According to rev-vdW-DF2, Pt(CH3) adsorbed on the Pt(111) surface has a shortest adsorbate-surface Pt-Pt bond length of 2.56 Å, a Pt–C bond distance in the adsorbate of 2.01 Å and a C–H bond distance in the adsorbate of 1.10 Å.